Simulation summary

| compound | symmetry | system | functional | result |
|---|---|---|---|---|
| trigonal AgCrNpO6 | P-31c | - | r2SCAN | total DOS at the Fermi energy calculated with SOC 0.29 per eV per atom |
| tetragonal NiPtSnO6 | P42nm | - | r2SCAN+U | modulus of rigidity (G) 70.7 GPa; Young's modulus 185 GPa; Poisson's ratio 0.31; crystal density 7.83 g/cm³; incompressibility K 152 GPa; universal anisotropy index A^U 3.5 |
| orthorhombic RbGdCdTe3 | Cmcm | - | r2SCAN+rVV10 | Cd–Te nearest-neighbor distance 2.79 Å; Gd–Te nearest-neighbor distance 3.13 Å; Rb–Te nearest-neighbor distance 3.66 Å |
| tetragonal Zr2Pd2GaSb | I-42d | - | r2SCAN | avg. Bader charge (Zr) 1.69 e; avg. Bader charge (Pd) -1.38 e; avg. Bader charge (Ga) -0.17 e; avg. Bader charge (Sb) -0.45 e |
| triclinic BaGa2GeS6 | P1 | - | r2SCAN | dE_g/dP -57.2 meV/GPa; computed derivative of the band gap with respect to ln V 2.01 eV; incompressibility K 35.1 GPa |
| CsEuW2O8 | C2/c | - | HSE06 | computed direct band gap 2.98 eV |
| BaCu2F8 | C2 | - | r2SCAN shifted to the HSE06 gap | lowest photon energy with direct absorption coefficient α_dir ≥ 1 μm⁻¹ 3.76 eV; computed energy difference ΔE (absorption onset minus band gap) 0.01 eV; lowest photon energy with direct absorption coefficient α_dir ≥ 10 μm⁻¹ 3.76 eV; direct absorption coefficient at 589 nm 0.00 per μm; ideal solar cell efficiency for a 0.5 μm thick absorber with direct absorption only 0.4 % |
| Sr6Bi2AsN | P21/c | - | r2SCAN+rVV10 | volume 33.1 Å³ per atom |
| orthorhombic Ba2NiSn3 | Fmmm | - | r2SCAN | avg. Bader charge (Ba) 1.28 e; avg. Bader charge (Ni) -0.56 e; avg. Bader charge (Sn) -0.67 e |
| SnGe7Te8 | R3m | 119Sn Mössbauer spectrum | r2SCAN+rVV10 | Sn isomer shift δ (vs. CaSnO3 or SnO2) 3.31 mm/s; Sn quadrupole splitting 0.21 mm/s; Vzz at the Sn nucleus -2.48 ×10²¹ V/m²; asymmetry parameter η of the Sn EFG tensor 0.00 |
| monoclinic SrCuTaS4 | P21/m | - | r2SCAN+rVV10 | computed volume deformation potential of the minimum direct band gap 1.04 eV; incompressibility K 12.7 GPa |
| monoclinic Cs2VTe2Se | C2/m | - | r2SCAN+rVV10 | maximum spin moment within an atomic sphere 0.50 μ_B |